Computed values

## unsupported 6-cation-layer slab model of the rutile (P42/mnm) TiO₂ (110) surface, Y-doped on Ti sites in a 2×1 cell, 2 Y and 1 O vacancy per 38 Å² cell, bare, dopants in the outermost cation layer
r²SCAN+rVV10 results
remark: this method missed its lab check; includes a lasting rearrangement of the host
energy change on moving Y from the middle of the film to this layer (negative if favorable): -0.524 eV per Y